formula; space group; system; method; result
1T-ZrTe2; -; (0001) facet; r2SCAN+rVV10; electron work function 5.04 eV
RbLiHPO3; C2; -; r2SCAN+rVV10; volume 13.5 A^3/atom
ZrAsSe; Immm; -; r2SCAN+rVV10; "elastic shear modulus 70 GPa; Young's modulus E 171 GPa"
CaCo3(P2O7)2; P21/c; -; r2SCAN+U; calculated band-gap energy 3.55 eV
Mg2(PO4)Cl; Pna21; -; r2SCAN+rVV10; volume 12.9 A^3/atom
Ca3V2O8; C2/m; (20-1) facet; DFT (r2SCAN); surface formation energy 0.70 J m-2
Cs2TeO2F4; I4/mmm; -; r2SCAN+rVV10; net magnetization 0.00 Bohr magnetons per atom
Li2PdAl; F-43m; -; RPA on RPBE's orbitals, for r2SCAN's lowest face; RPA surface energy 0.90 J m-2